Q: What does r2SCAN+SOC give for LiSrP in P4/nmm?
A: The mean electron effective mass is 0.26 m_e.

Task: estimate the DFT (r2SCAN) result for MoSiGe in P3$_2$12 (pressurized to 9 GPa).
Answer: volume 13.6 Å³/atom

Task: estimate the DFT (r2SCAN) result for InGa4As4Bi in Imm2.
Answer: density 5.857 g/cm³, mean distance to the nearest neighbour 2.521 Å, lattice constant a 4.162 Å, lattice constant b 4.163 Å, lattice constant c 29.53 Å and mean distance from the Bi site to its 4 nearest neighbours 2.675 Å

Q: What does evGW@r2SCAN give for Na$_2$PtSe$_2$ in Cmc2$_1$ (+2.4% [010] uniaxial strain)?
A: The calculated smallest direct gap is 2.911 eV.

Q: What does PBEsol+DMFT give for VMoAs$_2$ in P-3m1?
A: The largest lasting moment of a d shell in the paramagnet is 0.318 μB, the largest instantaneous moment of a d shell is 1.932 μB and the mass enhancement of the quasiparticles is 1.320.

Q: What does hybrid DFT (HSE06) give for Ga2BP3 in P3m1 (-1.2% uniaxial strain along [0001])?
A: The calculated band gap is 1.65 eV.

Task: estimate the hybrid DFT (HSE06) result for LiPbSb in F-43m.
Answer: volume 31.5 Å³/atom

Task: estimate the MACE-MPA-0 (machine-learned potential) result for MgGe$_3$S$_2$Se$_2$ in R-3m (remark: without LO-TO splitting).
Answer: highest zone-center phonon frequency 255 cm-1

Task: estimate the mBEEF result for BaSr$_2$O$_3$ in Cmcm.
Answer: formation energy -2.84 eV/atom

Task: estimate the DFT (PBEsol) result for ScHfGa6 in P4/mmm (remark: doubtful).
Answer: density of states within about 0.2 eV of the Fermi level 0.246 states/eV per atom

Q: What does DFT (PBEsol) give for K$_3$SbTe$_4$ in I-43m?
A: The formation energy is -0.62 eV/atom.

Task: estimate the hybrid DFT (HSE06) result for CaRuIrSi$_2$ in I-4m2.
Answer: volume 16.7 Å³/atom